With PBEsol, we obtain for tetragonal KTlCl₄ [I4₁/a] a B_0 of 13 GPa.
With PET-MAD-S 1.6 (machine-learned potential), we obtain for monoclinic In₅N₂As₂Sb [Cm] a B_0 of 72 GPa.
Calculations on tetragonal Ca₂BiF [P4/nmm] with PBEsol yield a B_0 of 47 GPa.
With r²SCAN, we obtain for cubic Ba₂CrNbO₆ [Fm3̄m] (remark: not the ground state) a B_0 of 173 GPa.
Calculations on LaAu3 [P63/mmc] with PET-OMat-S (machine-learned potential) yield a B_0 of 82 GPa.
Calculations on MgCdS2 [Cm] with SevenNet-0 (machine-learned potential) yield a B_0 of 53 GPa.
With MACE-MPA-0 (machine-learned potential), we obtain for Y3NpH8 [Pm-3m] (remark: not the ground state) a B_0 of 86 GPa.
Calculations on monoclinic YScAlInN₄ [P2/m] with PBEsol yield a B_0 of 198 GPa.
Calculations on trigonal TaNbN [P3̄m1] with MACE-MPA-0 (machine-learned potential) yield a B_0 of 280 GPa.
Calculations on tetragonal AuGa₅Te₈ [P4̄2m] with SG4 yield a B_0 of 35 GPa.
Calculations on tetragonal TaAu₂Cu [P4mm] with PBEsol yield a B_0 of 187 GPa.
Calculations on tetragonal Y₅Cu₄Al [P4/mmm] with PBEsol yield a B_0 of 76 GPa.
Calculations on tetragonal Fe₄Co₃PtNi₂ [P4mm] with EAM (force field) yield a B_0 of 182 GPa.
Calculations on Na3TeF [Pm-3m] with PET-MAD-S 1.6 (machine-learned potential) yield a B_0 of 35 GPa.
With r²SCAN, we obtain for tetragonal In₄AsSb₃ [I4̄2m] a B_0 of 46 GPa.
With PBEsol, we obtain for trigonal PbGeTeO₆ [P312] a B_0 of 110 GPa.
Calculations on monoclinic Mg₃Lu₂ScN₃O₃ [C2/m] with HSE06 yield a B_0 of 175 GPa.
Calculations on BaPo [Fm-3m] with PBEsol yield a B_0 of 29 GPa.
With PBEsol, we obtain for CdIn2SnAsP3 [Cm] a B_0 of 63 GPa.
Calculations on Zr4AsSe3S2 [C2/m] with SevenNet-0 (machine-learned potential) yield a B_0 of 56 GPa.
With PBEsol, we obtain for hexagonal LaZrNi₄Ga₂ [P6̄m2] a B_0 of 118 GPa.
Calculations on tetragonal MgMn₂Rh₃ [P4/mmm] with MACE-MPA-0 (machine-learned potential) yield a B_0 of 154 GPa.
With PET-OMat-S (machine-learned potential), we obtain for hexagonal MgCuSb [P6₃mc] a B_0 of 64 GPa.
With optB88-vdW, we obtain for cubic BaSnO3 [Pm-3m] a B_0 of 125 GPa. Experimentally, it has a bulk modulus of 145.87 GPa (cubic, ceramic, 298 K, about 95% dense, derived from measured E and G).
Calculations on Ti2TaAl9 [C2/m] with EAM (force field) yield a B_0 of 78 GPa.
Calculations on orthorhombic K₄Pd₂H₆BrCl [Imm2] with PET-OMat-S (machine-learned potential) yield a B_0 of 11 GPa.
Calculations on tetragonal RuCu₂Al₃ [P4/mmm] with PET-OMat-S (machine-learned potential) yield a B_0 of 139 GPa.
With r²SCAN, we obtain for monoclinic Zr₂Ru₃NiSiGe₂ [Pm] a B_0 of 184 GPa.
With SevenNet-l3i5 (machine-learned potential), we obtain for monoclinic Ba₃Cu₆SiGe₂ [C2/m] a B_0 of 56 GPa.
With PBEsol, we obtain for tetragonal RbLiTe [P4/nmm] a B_0 of 20 GPa.
Calculations on RuWNiCuAl4 [Fmm2] with PET-OMat-S (machine-learned potential) yield a B_0 of 155 GPa.
Calculations on Fe2Co2Ni [I4mm] with PBEsol yield a B_0 of 209 GPa.